SCAN gives Ta2SiB (#194) (on the lattice of Ta2GaB) a calculated band gap Eg of 0.00 eV. PBEsol predicts that Mg2SeS (P-4m2) (2 + 2 superlattice) has a calculated band gap Eg of 2.75 eV. HSE06 gives Pd8TeS (#81) (-0.8% biaxial strain in the (001) plane) a calculated band gap Eg of 0.00 eV. HSE06 gives zincblende gallium nitride a calculated band gap Eg of 3.00 eV. Experiment gives it a band gap of 3.23 eV (zincblende, 298 K). HISS predicts that CsAgPdO2 (#12) (on the lattice of CsKPdO2) has a calculated band gap Eg of 1.21 eV. GW (G0W0 from HSE06) gives Te2As2S (#166) (at 2 GPa) a calculated band gap Eg of 0.71 eV. HSE06 gives Ta3Mo5 (#69) (on the lattice of W3Mo5) a calculated band gap Eg of 0.00 eV. HSE12s predicts that Sr2CaInC (#123) has a calculated band gap Eg of 0.00 eV. HSE06 gives Zr2W2C3 (#166) a calculated band gap Eg of 0.00 eV. HISS gives Na2BaSiTe4 (#121) a calculated band gap Eg of 2.02 eV. HSE06 predicts that NaSbSe2 (#166) (+0.75% biaxial strain in the (11-20) plane) has a calculated band gap Eg of 1.12 eV. In experiments on unstrained NaSbSe2 (Fm-3m), the band gap is 1.3 eV (298 K, approximate). AM05 gives Cd3Hg3Se5Te (#156) a calculated band gap Eg of 0.00 eV. PBEsol gives Sr3CaO4 (#221) (+1% uniaxial strain along [001], other dimensions held) a calculated band gap Eg of 3.16 eV. HSE06 predicts that NaIF2 (#194) has a calculated band gap Eg of 1.86 eV. DD-RSH-CAM gives 3R-tungsten disulfide (-1.2% uniaxial strain along [1-100]) a calculated band gap Eg of 1.63 eV. Experimentally, unstrained WS2 (3R, R3m) has an optical gap of 2.07 eV. HSE06 gives Mg2ZnSSe2 (#36) a calculated band gap Eg of 3.55 eV. HSE06 gives CdSc3O (#221) a calculated band gap Eg of 0.00 eV. r2SCAN predicts that Ca4Po3Te (#221) has a calculated band gap Eg of 1.84 eV. SCAN predicts that MoPd2 (#63) has a calculated band gap Eg of 0.00 eV. r2SCAN predicts that barium aluminum tantalate (#225) has a calculated band gap Eg of 4.14 eV. HSE03 predicts that Hf2TiS6 (#148) has a calculated band gap Eg of 1.18 eV. PBEsol gives Ru7Cu (#225) a calculated band gap Eg of 0.00 eV. AM05 gives CuAlS2 (P-4m2) (at 3 GPa) a calculated band gap Eg of 1.81 eV. In the lab, CuAlS2 (chalcopyrite, I-42d) at ambient pressure shows a band gap of 3.35 eV. r2SCAN gives CaIrSn (P4/nmm) (+3% biaxial strain in the (001) plane, other dimensions held) a calculated band gap Eg of 0.00 eV.